First-principles data

According to PBEsol, antimony replacing silicon (Sb_Si) (site 4 of 4) in monoclinic SnSi₄Ge₅ in Cm (1/12 substitution) has a mean density of states in a window of roughly ±0.4 eV centred on E_F of 0.154 states/eV per atom.
At the WC level, P substituting for N (next to 2 Hf and 4 Zr) in HfZr3N4 in Cmmm (25% P) shows a mean density of states in a window of roughly ±0.4 eV centred on E_F of 0.326 states/eV per atom.
At the r2SCAN level, orthorhombic Nb₃CN₂ in Amm2 shows a ΔH_f of -0.99 eV per atom.
At the PET-OMat-S (machine-learned potential) level, Fe2CoRh in Fm-3m shows a speed of sound (shear waves, polycrystal) of 2.338 km/s and an elastic Debye temperature θ_D of 336.9 K.
At the PBEsol level, orthorhombic MnVP₂ (100) in Pmn2₁ (9.2 Å thick) (remark: doubtful) shows a mean nearest-neighbour (NN) spacing of 2.257 Å, a separation of the film's two opposite outermost atomic planes of 7.829 Å and a shortest nearest-neighbor distance of 2.137 Å.
According to PBEsol, Rb on the K site (14-fold site) in trigonal K3NaCr2O8 (1 in 6) (remark: doubtful: it includes the strain energy of another functional's geometry) has an energy of substitution of 0.01 eV.
According to PET-OMAD-S (machine-learned potential), rhombohedral In₅P₃Sb₂ (112̄0) in R3m (8.7 Å thick) has a surface energy of 0.47 J/m^2.
At the PBEsol level, zinc blende WC shows a mean density of states in a window of roughly ±0.4 eV centred on E_F of 0.521 states/eV per atom.
At the PBE level, orthorhombic InGaAl₂P₃As in Ima2 shows an average distance d_avg from In to the 4 nearest atoms of 2.561 Å.
According to SevenNet-0 (machine-learned potential), trigonal Rb₂BiSbAl₂O₇ in P3m1 has an incompressibility of 39 GPa.
At the optB86b-vdW level, a neutral carbon monovacancy (V_C) in rock salt ZrC (supercell of 32 atoms) shows a mean density of states in a window of roughly ±0.4 eV centred on E_F of 0.226 states/eV per atom.
According to PBE+D3(BJ), triclinic In₂GaAlAs₂P₂ in P1 has a calculated maximum gap around the Fermi energy of 0.578 eV and a calculated ε(lowest unoccupied) − ε(highest occupied) of 0.578 eV.
At the PBE+D3(BJ) level, a neutral Pt-on-S antisite in PtSTe in P3m1 (27-atom cell) shows a mean density of states in a window of roughly ±0.4 eV centred on E_F of 0.268 states/eV per atom.
At the r2SCAN level, monoclinic NiNbO₄ in P2/c shows a volume of 10.3 Å3/atom.
At the r²SCAN+rVV10 level, a 2D sheet of alpha-SnO in P4/nmm (4-layer-thick film) shows a mean nearest-neighbour (NN) spacing of 2.221 Å, a thickness t measured between outermost atomic centres of 16.77 Å and an average layer spacing d_avg of 4.813 Å.
According to RPBE, the (100) surface of Cu2NI in C2 (9.3 Å film) has an electron affinity of 5.55 eV.